First-principles data

* GeSi5 [C2, #5], neutral Si monovacancy (site 5 of 6), supercell of 48 atoms, under germanium-rich conditions: LDA (remark: doubtful: it includes the strain energy of another functional's geometry) defect formation energy 3.52 eV
* BeS4Zn3 [P-43m, #215], Cd at the Zn position, 1-in-12 replacement: SCAN0 computed largest energy gap near the Fermi level 4.805 eV, computed gap between the highest occupied and lowest unoccupied levels 4.805 eV
* CGaV2(10-10) slab [P6_3/mmc, #194], 12.6 Å thick: MS1 DOS within ~0.2 eV of EF 0.702 states/eV per atom
* Fe3Co5Pd2 [P3m1]: LDA DOS within ~0.4 eV of EF 1.419 states/eV per atom, spin polarization ratio near the Fermi energy -37.35 %, maximum local spin moment 2.613 Bohr magnetons